r2SCAN meta-GGA run on Au at the coincidence interface of Cu(111) with Ru(0001), one solute atom per 0.72 nm², matched at 13:12 surface cells, rotated by 16.1°, Ru strained by -2.7% and -2.7% (remark: not checked against measurements; an idealized interface, with no sites tried inside the Ru; the conductor would break within itself first) finished: E(solute on Ru fracture surface) − E(substitutional solute in bulk Cu) = 0.10 eV
r2SCAN-D4/SMD//B3LYP-D4 with no outer waters run on aqueous conversion of [Zn(CH2N5)(H2O)5]⁺ (octahedral, singlet, ligand bound by 1 ring N) to [Zn(CH2N5)(H2O)4]⁺ (trigonal bipyramidal, singlet, ligand bound by 1 ring N), balanced by liquid water; ligand, in any protonation state: 5-aminotetrazolate (remark: not checked against measurements) finished: standard Gibbs energy change (ΔG°, 25 °C) = 9.2 kJ/mol